Calculated properties

With bond-order (force field), we obtain for Cd5SeTe4 (R3m, rhombohedral) an average volume per atom of 32.7 Å³ per atom.
Calculations on the wurtzite AlAs(10-10) surface (P6_3mc, hexagonal) (3.5 Å thin film) with DFT (LDA) yield an ionization energy of 5.81 eV. In experiments on AlAs (F-43m), the ionisation energy is 6 eV.
With r²SCAN+D4, we obtain for B1 NaH a G_VRH of 22.05 GPa, a Hill Young's modulus E_H of 50.91 GPa, a single-crystal elastic constant C11 of 50.14 GPa, a single-crystal elastic constant C12 of 11.76 GPa and a single-crystal elastic constant C44 of 24.19 GPa.
Calculations on the HfTaCN(11-20) surface (R3m, rhombohedral) (9.5 Å thin film) with rev-vdW-DF2 (remark: doubtful: it includes the strain energy of another functional's geometry) yield a specific surface energy of 3.34 J/m2.
Calculations on a sheet of WPI (P63mc) (1 layer) with PBE+D3(BJ) yield an avg. NN distance r_NN of 2.563 Å, a distance between the outermost atomic planes of 3.485 Å and a unit-cell edge length a of 3.398 Å.
With PET-OMat-S (machine-learned potential), we obtain for the rutile VO2(100) surface (P4_2/mnm, tetragonal) (11.3 Å thin film) a specific surface energy of 1.03 J/m2.
Calculations on the (010) surface of HfWO4 (Cmmm) (13.9 Å film) with WC yield a WF of 3.43 eV.
With DFT (LDA), we obtain for the (100) surface of epsilon-Ag3Sn (Pmmn) (4.8 Å film) a specific surface energy of 1.07 J/m2.
With DFT-PBE, we obtain for the ScAg2(001) surface (I4/mmm, tetragonal) (4.5 Å thin film) a density of states within about 0.2 eV of the Fermi energy of 0.828 states/eV per atom.
Calculations on the (110) surface of vacancy-ordered double perovskite Cs2PtBr6 (Fm-3m) (7.8 Å film) with DFT-PBE yield a CBM depth below vacuum of 4.70 eV.
With revPBE, we obtain for a F_O center (next to 3 Mg and 3 Zn) in Mg3ZnO4 (R-3m, rhombohedral) (on 1 of 16 sublattice sites) (remark: doubtful) a total spin moment per cell of 0.001 μ_B and a maximum spin magnetic moment on a single atom of 0.000 μ_B.
With DFT-PBEsol, we obtain for the Pt2GaSb(100) surface (Pmn2_1, orthorhombic) (3.8 Å thin film) an avg. NN distance r_NN of 2.542 Å, a vertical distance between the film's topmost and bottommost nuclei of 3.045 Å and a smallest interatomic separation of 2.508 Å.
With DFT-r2SCAN, we obtain for the NiCo2Si6(11-20) surface (P-3m1, trigonal) (7.5 Å thin film) a specific surface energy of 1.82 J/m2.
With DFT-PBE, we obtain for the (100) surface of Rh3Ni2 (C2/m) (11.3 Å film) a theoretical electronic band gap of 0.00 eV.
Calculations on an Ag_i (q = 0) center in BaAg2O2 (I4_1/amd, tetragonal) (30-atom cell, μ_i = μ_i(pure element)) with PET-OMAD-S+D3(BJ) (machine-learned potential) yield an E_form of 1.63 eV.
With DFT-PBE, we obtain for TaNb2Ge6 (C222) an average volume per atom of 16.4 Å³ per atom.